DFT results

Q: What does HSE06 give for tetragonal BeAg2GeS4 [I-4] ([110], [001] shear strain component = +3.38%)?
A: The theoretical energy band gap is 2.7 eV.

Q: What does WC give for hexagonal Ru7Al [P-6m2]?
A: The theoretical energy band gap is 0.0 eV.